Calculated properties

a mean-field microkinetic model on optB88-vdW//rev-vdW-DF2 (worse than guessing on published processes) gives thermal ALD MoSi2 from MoF5 + SiHCl3 + H2 (in that order) on Mo/Si-terminated tetragonal MoSi2(110) (doses: 10 Pa for 2 s then 100 Pa for 10 s then 100 Pa for 10 s, with 5 s purges) (remark: this model missed its lab check; growth from the precursor alone may be false; some by-products' volatility is assumed; a dose's limit may be the assumed depth at some temperatures) a low-temperature edge of the ALD window for temperatures scanned from 50 to 400 °C of 50 °C and an upper bound of the ALD temperature window, 50–400 °C scan of 400 °C.